First-principles data

When the initial uptake of MoF6 with no inhibitor on bare Mo(110) versus amorphous HfO2 with 6.7 OH per nm² (precursor at 10 Pa) is calculated with transition-state theory on r2SCAN+rVV10 (no better than guessing on published processes) (remark: this method missed its lab check on sticking probabilities; first steps on ideal surfaces, not a film's selectivity; one patch of a glass that a learned potential made; this approach missed its lab check on selectivity; uptake on HfO2 may be too high; uptake on Mo(110) may be too high), the log10 of the uptake rate on Mo(110) over that on HfO2 (250 °C) is 0.0, the log10 of the uptake rate on Mo(110) over that on HfO2 (400 °C) is 0.0 and the log10 of the uptake rate on Mo(110) over that on HfO2 (550 °C) is 0.0.